DFT results

the reaction SiH4* → SiH3* + H* on Co/Si-terminated CoSi(100) precovered with 0.6 iPr-dad per nm², 1.56 nm² cell, iPr-dad: 1,4-diisopropyl-1,4-diazabutadiene; rev-vdW-DF2 (remark: this method missed its lab check on clean surfaces' barriers; the saddle has no imaginary mode on a rigid slab; the saddle is mainly another motion than the bond's breaking); activation energy of the reverse reaction from the separately adsorbed products: 0.66 eV; ETS − E(gas-phase reactant): -1.10 eV
TaF* to Ta* + F* step over Si-terminated TaSi2(10-12) pre-covered by Cl at 3.9 per nm², surface cell area 1.53 nm²; rev-vdW-DF2 (remark: this method missed its lab check on clean surfaces' barriers; an adsorbed state may be short-lived); activation energy of the reverse reaction from the separately adsorbed products: 0.12 eV
decomposition of Si2H6* to SiH3SiH2* + H* over Ni/Si-terminated NiSi(111) in the presence of coadsorbed CO (8.6 nm⁻²), surface cell area 1.16 nm²; RPBE//rev-vdW-DF2 (remark: the surface itself rearranges; the layer rearranges into a higher form than its reference, and a lower one may exist); activation energy of the reverse reaction from the separately adsorbed products: 1.26 eV; ETS − E(gas-phase reactant): 1.85 eV
the reaction CN* → C* + N* on Al/Co-terminated CoAl(110) precovered with 4.4 N per nm², 0.91 nm² cell; rev-vdW-DF2 (remark: this method missed its lab check on clean surfaces' barriers; the program warned about an electronic state; the layer rearranges into a higher form than its reference, and a lower one may exist; the surface itself rearranges); activation energy of the reverse reaction from the separately adsorbed products: 1.18 eV